[r2SCAN+rVV10] P63/mmc Ti2AlC(0001) on Cmcm CaSO4(001): shortest interfacial contact distance = 1.98 Å, interface dipole = 2.41 eV
[r2SCAN+rVV10] Fm-3m ScSb(100) on a Pnma CaH2(001) substrate: shortest interfacial contact distance = 1.99 Å, interface dipole = 1.64 eV
[r2SCAN+rVV10] Fm-3m PbS(100) on Fm-3m K2PtCl6(100): separation work = 0.20 J/m2, shortest interfacial contact distance = 3.29 Å, interface dipole = 0.21 eV
[r2SCAN+rVV10] P-3m1 NiTe2(0001) on a C2/m Ni3Sn4(20-1) substrate: separation work = 1.24 J/m2, shortest interfacial contact distance = 2.54 Å, contact potential difference Φ(film) − Φ(substrate) = 0.30 eV
[r2SCAN+rVV10] F-43m GaSb(110) on a F-43m InP(110) substrate: separation work = 1.55 J/m2, shortest interfacial contact distance = 2.35 Å, interface dipole = -0.07 eV
[r2SCAN+rVV10] Pnma SrCaSn(101) on a Pna2_1 ZnGeN2(100) substrate: separation work = 2.06 J/m2, shortest interfacial contact distance = 2.27 Å, interface dipole = -2.03 eV
[r2SCAN+rVV10] Pnma SnS(100) on a P4_2/mnm SnO2(110) substrate: separation work = 0.67 J/m2, shortest interfacial contact distance = 2.11 Å, interface dipole = -1.79 eV
[r2SCAN with HSE06 band edges] HfNi2Ga on AlGaN2(000-1) (remark: this method failed its lab check): n-type Schottky barrier = 1.66 eV, p-type Schottky barrier = 2.53 eV